DFT results

Calculations on Mn2CoPt2Ni [P4mm] with DFT-PBEsol (remark: not the ground state) yield an elastic modulus C<sub>13</sub> of 176.6 GPa, an elastic modulus C<sub>33</sub> of 252.4 GPa, an elastic modulus C<sub>44</sub> of 114.2 GPa, a largest atomic spin magnetic moment of 3.651 μB, an isotropic Poisson ratio (VRH) of 0.320 and a polycrystalline longitudinal elastic wave velocity v<sub>l</sub> of 4.793 km s⁻¹.